Simulation summary

[PET-OMat-S (machine-learned potential)] CoK3F6 (Fm-3m): volume = 16.7 Å³ per atom